With SevenNet-0 (machine-learned potential), we obtain for the (001) surface of layered perovskite Sr2RuO4 (I4/mmm) (6.3 Å film) a surface energy of 0.61 J/m².
Calculations on neutral antisite tin on the platinum sublattice (Sn_Pt) in SnPt₂S₂Se₄ (C2/m, no. 12) (27-atom cell, from the pure elements) with vdW-DF-cx (remark: doubtful: it includes the strain energy of another functional's geometry) yield a formation energy of -0.17 eV.
With HISS, we obtain for the (10-11) surface of Nb3W2Mo2 (R-3m) (11.5 Å film) a work function of 4.11 eV.
Calculations on CaLaZnIn (F-43m, no. 216) with PET-OMAD-S (machine-learned potential) yield a formation energy of -0.43 eV per atom.
With DFT-PBEsol, we obtain for an aluminum substitutional on niobium (Al_Nb) in delta′-niobium nitride (1 in 18) a substitution energy of 1.92 eV.
With hybrid DFT (HSE06), we obtain for As substituting for N in Ti6CN2 (P42/mnm) (1 in 8) a substitution energy of 4.53 eV.
With HISS+SOC, we obtain for CaLa₂Pt₂ (P4/mbm, no. 127) a theoretical band gap of 0.00 eV.
Calculations on a neutral missing oxygen atom (V_O) (1-fold site) in CaNi₂P₂O₈ (R-3, no. 148) (52-atom cell) with DFT-PBEsol yield a theoretical widest gap near the Fermi level of 0.803 eV and a theoretical gap between filled and empty levels of 0.803 eV.
Calculations on the LaPdSi(11-20) surface (P6₃/mmc, no. 194) (6.3 Å film) with MS-PBEl yield a density of states within about 0.2 eV of the Fermi level of 1.000 states/eV per atom.
With DFT (r2SCAN), we obtain for a bismuth substitutional on tin (Bi_Sn) in a sheet of HfMoSn₂Se₈ (1 in 6) (remark: doubtful: a reported test of magnetic order or of stability may not show what is said of it) a work function of 5.40 eV.
With EV93, we obtain for the A-gadolinium oxide(11-20) surface (7.4 Å film) a largest spin moment on one atom of 6.749 μB.
With DFT (r2SCAN), we obtain for the ScTaRuFe(110) surface (F-43m, no. 216) (6.6 Å film) a density of states within about 0.2 eV of the Fermi level of 0.794 states/eV per atom, a spin polarisation near the Fermi level of -30.33 % and a largest spin moment on one atom of 2.592 μB.
With DFT-PBEsol, we obtain for Ta₅Nb₆Pd (Immm, no. 71) (remark: doubtful: it relaxed to a cell whose proportions differ from the given one's by over 8%) a density of states within about 0.4 eV of the Fermi level of 1.016 states/eV per atom.
Calculations on a molybdenum substitutional on niobium (Mo_Nb) in Nb₂Ni (I4/mcm, no. 140) (1 in 16) with DFT (r2SCAN) yield a lattice constant a of 6.188 Å, a lattice constant c of 4.847 Å, a mean distance from the doped site to its 15 nearest neighbours of 2.970 Å and a change in volume per atom of -0.699 %.
Calculations on NbRuIr₂ (P4/mmm, no. 123) with DFT (r2SCAN) yield a density of states within about 0.4 eV of the Fermi level of 0.658 states/eV per atom.
With DFT (r2SCAN), we obtain for Mn₄Fe₃RuNi₄Ga₄ (P-43m, no. 215) a volume of 12.0 Å³ per atom.